Simulation summary

CH3CH2CH* → CH3CH2C* + H* on Ni(111) | harmonic transition-state theory on rev-vdW-DF2 (remark: this method missed its lab check on barriers; the saddle is mainly another motion than the bond's breaking) | log10 of the forward rate constant in s⁻¹ (200 °C) 12.0 | log10 of the forward rate constant in s⁻¹ (300 °C) 12.2 | log10 of the forward rate constant in s⁻¹ (400 °C) 12.3 | log10 of the backward rate constant in s⁻¹ (300 °C, per site at unit coverages) 6.3
amorphous InGaZnO_x (In/Ga/Zn molar ratio 3/2/1), O atom (bonded to 1 In and 2 Ga; to 2 Ga without the defect; 3.72 Å from the defect) at an O vacancy (charge +2; the missing O was bonded to 2 In, 1 Ga and 1 Zn; nearest metals Zn at 2.5 Å, In at 2.8 Å, Ga at 2.8 Å, In at 3.3 Å and In at 3.5 Å) | HSE06 on r2SCAN geometries (remark: such values missed their lab check; a learned potential made the glass; includes a lasting rearrangement of the glass) | quadrupole coupling C_Q of ¹⁷O 6.78 MHz
low-density a-InGaZnO4 model with ρ = 5.24 g·cm⁻³, Ga atom (bonded to 5 O; 3.87 Å from the defect) at an O vacancy holding one H (charge -1; as H on metal; the missing O was bonded to 2 In and 2 Zn; nearest metals In at 1.7 Å, Zn at 1.8 Å, In at 2.1 Å, Zn at 2.3 Å and Ga at 3.4 Å) | LAK on r2SCAN geometries (remark: such values missed their lab check; a learned potential made the glass; it may ionize in a larger cell; metals trap two of the electrons, and in HSE06 such forms are almost never as stable as charge +1) | quadrupole coupling C_Q of ⁷¹Ga -18.0 MHz
beta-gallium oxide, Fe-H pair (Fe_Ga–H_i), charge +1, at a 6-fold site of Ga, Cs symmetry, local vibrational mode: the 2nd highest of 3, a bend or wag of H across its bond to O | r2SCAN | share of the mode's kinetic energy (on the defect's H) 0.96 | share of the mode's kinetic energy (on an O 1.06 Å from the defect's H) 0.03
the reaction CH3CH(CH3)NH2* → CH3C(CH3)NH2* + H* on Rh(111) | harmonic transition-state theory on rev-vdW-DF2 (remark: this method missed its lab check on barriers) | log10 of the forward rate constant in s⁻¹ (200 °C) 5.6 | log10 of the forward rate constant in s⁻¹ (300 °C) 6.8 | log10 of the forward rate constant in s⁻¹ (400 °C) 7.7 | log10 of the backward rate constant in s⁻¹ (300 °C, per site at unit coverages) 5.4 | log10 of the reaction probability per collision from the gas (300 °C) 0.0
Ti in place of one Si atom 0.6 Å below the Ni-terminated δ-Ni2Si(100) surface, axes b < a < c | RPBE on rescaled rev-vdW-DF2 geometries (remark: the same calculation in rev-vdW-DF2 missed its lab check on pure metals) | segregation energy (from the like site 3.5 Å deep, negative if this site is favored) 0.24 eV
vitreous Na2Si2O5, reaction Na-O + H2O → Na-OH + H-O of one molecule with one Na-O bond, at one 2.33 Å bond picked as typical, with the attacked Na bonded to 5 O, and the leaving O to 1 Si and 3 Na at angles of 94°, 101° and 113° to the bond | r2SCAN on r2SCAN+rVV10 geometries (remark: not checked against measurements; a learned potential made the glass; other bonds change too; the search is unsure in glasses with a metal) | energy of the molecule beside the bond before it reacts (relative to the free gas and the empty glass) -0.71 eV
the reaction Al(N(CH3)2)2* + TiF4* → Al(N(CH3)2)2F* + TiF3* on Al-terminated γ-TiAl(110) | rev-vdW-DF2 (remark: this method puts whole depositions too far uphill) | reaction energy (each species adsorbed separately) 0.38 eV
SiGe oxide etching by HF2⁻(aq) (cluster Ge(OH)3-OSi(OH)3, Ge-O bond broken), 3 further explicit waters, etchant at 1 mol/L, an alternative to the lowest path found, associative path | r2SCAN-D4/SMD//B3LYP-D4 (remark: this method missed its lab check; the vibrations don't confirm a saddle) | Gibbs energy barrier at 25 °C (largest rise from the reactants or any minimum reached first) 34.6 kJ/mol
monoclinic ZrO2 (P21/c), F on O's site next to interstitial H, charge +1, spin 1/2, on the O site with 3 Zr at a mean 2.09 Å, about C1 symmetry, nucleus: Zr with 7 O at 2.05 to 2.25 Å, 3.34 Å from the atom with the most spin | HSE06 (remark: this charge is never the stable one) | net spin on the atom (in its Voronoi cell) 0.026 electrons | net s spin on the atom (in its PAW sphere) 0.004 electrons | net d spin on the atom (in its PAW sphere) 0.020 electrons
reaction MoCp2* + H* → Mo(Cp)* + CpH* on Si-terminated Mo3Si(110) | rev-vdW-DF2 (remark: this method missed its lab check; the saddle is only one stage's, and another may be higher; DFT didn't follow the whole path) | activation barrier from the separately adsorbed reactants 0.74 eV
stack of two identically oriented WS2 monolayers gliding from the AbA BcB to the AbA CaC arrangement, at -1% biaxial strain, sites lettered from the bottom, anions in capitals | r2SCAN+rVV10 (remark: not checked against measurements) | lattice constant (fixed at the lone layer's with this strain) 3.142 Å | change in the electrostatic potential step (vacuum above minus below) 100.1 mV | switchable 2D polarization (half the magnitude of the change in the vertical dipole per area) 0.443 pC/m | interlayer binding energy 21.84 meV/Å² | sliding barrier 13.24 meV per unit cell | sliding barrier per area 1.548 meV/Å²
scandium monosilicide (ScSi) (Cmcm), interstitial N atom (N_i) | r2SCAN | relaxation volume (192-site supercell) 4.0 Å³ | distance from the defect atom to the nearest Si atom 1.95 Å | Bader charge of the N defect atom -1.90 e
3C-silicon carbide (F-43m), vacant Si site (Va_Si), 3C polytype, charge -1, spin 3/2, about Td symmetry, nucleus: Si with 4 C at 1.88 to 1.89 Å, 3.58 Å from the atom with the most spin, mean of 6 alike | HSE06 | net spin on the atom (in its Voronoi cell) 0.000 electrons
bare W(110), C atom (in C2H5O; bonded to 2 H, O and C) of reacted Si(OEt)4 (split into C6H15O3Si (on W) and C2H5O (on W)), coverage 0.88 per nm² | r2SCAN+rVV10 (remark: other products may be lower) | bond length C-H 1.10 Å | bond length C-O 1.41 Å | bond length C-C 1.51 Å | height above the adsorbate-free surface's top heavy atom 3.3 Å
fcc Ir(111) under a thin melt-quenched Si3N4 layer, layer of 48 atoms per nm², mean of 2 samples, 102 Å² surface cell | PBEsol + SOC + Boltzmann transport (remark: the same calculation in r2SCAN missed its lab check; a learned potential made the layer) | diffuseness 1 - p of electron scattering (share of drift momentum lost, 0 if specular) 0.818 | added resistivity times thickness per surface of a thick film 5.10 μΩ cm nm
gas-phase dissociative ionization e⁻ + MgCp → Mg⁺ + Cp + 2 e⁻ | PBE0-D3(BJ)//ωB97X-D3(BJ) (remark: not checked against measurements) | thermochemical threshold energy at 0 K 9.57 eV
Zr2Al4C5 (R-3m), r2SCAN structure | r2SCAN | ballistic conductance per area (across the (0001) plane) 0.0973 ×10¹⁵ S/m² | ballistic conductance per area (across the (10-10) plane) 0.221 ×10¹⁵ S/m² | ballistic conductance per area (across the (11-20) plane) 0.223 ×10¹⁵ S/m² | ballistic conductance per area (across the (10-11) plane) 0.220 ×10¹⁵ S/m²
aqueous reaction Si(NH2)2F-NHSiH3 + H2PO4⁻ (Si–N scission, SiN_x cluster model), 3 further explicit waters, etchant at 1 mol/L, associative path | ωB97M-V/SMD//B3LYP-D4 (remark: this method missed its lab check; the change with temperature is unreliable; probably overstates the barrier, as another protonated group would leave first; rough, as its top isn't a saddle; ωB97M-V's Si-N barriers are far below those from measured etch rates) | Gibbs energy barrier at 80 °C (largest rise from the reactants or any minimum reached first) 48.0 kJ/mol | log10 of the Eyring rate per bond in s⁻¹ (80 °C, 1 mol/L of etchant) 5.8 | Gibbs energy barrier at 160 °C (largest rise from the reactants or any minimum reached first) 54.2 kJ/mol | log10 of the Eyring rate per bond in s⁻¹ (160 °C, 1 mol/L of etchant) 6.4
isolated system of one neutral cadmium atom and one neutral platinum atom, lowest electronic state found, spin-unrestricted | scalar-relativistic r2SCAN | expectation value of S² (0.9 Å apart) 0.00 | expectation value of S² (1 Å apart) 0.14 | expectation value of S² (1.1 Å apart) 0.96 | expectation value of S² (1.2 Å apart) 0.00 | expectation value of S² (1.3 Å apart) 0.00 | expectation value of S² (1.4 Å apart) 0.00
atomic molybdenum on the Mo(110) surface precovered with carbon at 7.1 atoms/nm², 1.12 nm² cell | r2SCAN+rVV10//rev-vdW-DF2 (remark: the same calculation in rev-vdW-DF2 missed its lab check on clean surfaces; the surface itself rearranges; the layer rearranges into a lower form than its reference; the layer has a lower arrangement that the search missed; the search may have missed a lower arrangement of the layer; may include a further rebuilding of the surface) | formation energy (against Mo(s)) -0.33 eV | change in adsorption energy from the clean surface (positive if weaker) -1.51 eV
clean ruthenium (0001) surface, reaction Ru(EtCp)2 → C14H17Ru* + H* (by C-H scission; Ru(EtCp)2 = bis(ethylcyclopentadienyl)ruthenium) at a full inhibitor layer of isopropanol (bound by iPrOH → C3H7O* + ½ H2; 3.8 per nm²), 1.57 nm² cell | optB88-vdW//r2SCAN+rVV10 (remark: not checked against measurements; the inhibitors move aside, over an unknown barrier) | reaction energy (from the separated reactants to the adsorbed products) 0.00 eV
methylated amorphous SiO2 (a model of SiOCH), with 2.8 Si-CH3 and 1.4 OH per nm², reaction HCOOH → CH2O2(CH3)* (in which the surface's Si-C bond parts, with what it took from the surface in brackets), 1.45 nm² cell, gas at 10 Pa | transition-state theory on r2SCAN+rVV10 (remark: this method missed its lab check on sticking probabilities; one patch of a glass that a learned potential made; the slab may have a lower form; with estimated vibrations) | log10 of the net rate per site in s⁻¹, ignoring competing reactions (150 °C) -29.1 | log10 of the net rate per site in s⁻¹, ignoring competing reactions (250 °C) -23.8 | log10 of the net rate per site in s⁻¹, ignoring competing reactions (350 °C) -20.1 | log10 of the net rate per site in s⁻¹, ignoring competing reactions (450 °C) -17.4
polar orthorhombic (Pca21) HfO2 with Ba on 3.12% of the cation sites and compensating vacancies on 1.56% of the O sites, stress-free, one quasi-random Hf31BaO63 cell, uniform polarization reversal with the polar and spacer layers swapping roles | PBEsol (remark: not checked against measurements; another path to the same state is lower) | switching barrier 93.8 meV per formula unit